- 3C-SiC, substitutional oxygen on the carbon site, polytype: 3C, defect charge: +1, total spin: 1/2, approx. defect point group: Td: DD-PBE0 on HSE06 geometries (remark: the cell is far too small for this state) sum of C atomic spin populations 0.20 electrons, sum of O atomic spin populations 0.02 electrons, sum of Si atomic spin populations 0.78 electrons